Simulation summary

Calculations on Hf3AuZn2 in P-3m1 (ε_[0001] = +3%, uniaxial) with PBE yield a density of states N(E) averaged over approximately EF ± 0.2 eV of 0.880 states/eV per atom.